Computed values

Calculations on Sc on Zr's site next to a vacancy of O in monoclinic ZrO2 (space group P21/c) (charge +2, spin 1/2, on the O site with 3 Zr at a mean 2.09 Å, about C1 symmetry, nucleus: Zr with 7 O at 2.04 to 2.28 Å, 4.66 Å from the atom with the most spin) with r²SCAN on HSE06 geometries yield a quadrupolar coupling constant of ⁹¹Zr of -25.0 MHz and a Voronoi atomic spin population ρ of 0.002 electrons. With DD-PBE0 on HSE06 geometries, we obtain for the Al_Hf–Ta_Hf pair in ordered Hf0.5Zr0.5O2 (space group Pc, #7) (polar orthorhombic phase, Hf and Zr in alternate (001) planes, charge -1, spin 1/2, about C1 symmetry, nucleus: Zr with 7 O at 2.08 to 2.29 Å, 3.39 Å from the atom with the most spin) (remark: not checked against measurements) a quadrupolar coupling constant of ⁹¹Zr of 31.9 MHz. With DFT-HSE06, we obtain for Y on Zr's site next to interstitial H in ZrSiO4 (space group I41/amd) (charge -1, spin 1/2, about C1 symmetry, nucleus: Zr with 8 O at 2.16 to 2.35 Å and 1 H at 2.55 Å, with the most spin) (remark: not checked against measurements; this charge is never the stable one) a quadrupolar coupling constant of ⁹¹Zr of -49.0 MHz and a ηQ of 0.37. With DD-PBE0 on HSE06 geometries, we obtain for Si on Al's site next to Zr on Al's site in α-Al2O3 (space group R-3c) (charge +1, spin 1/2, about C1 symmetry, nucleus: Zr with 6 O at 1.99 to 2.19 Å, part of the defect and with the most spin) (remark: not checked against measurements; this charge is never the stable one) a quadrupolar coupling constant of ⁹¹Zr of -46.0 MHz.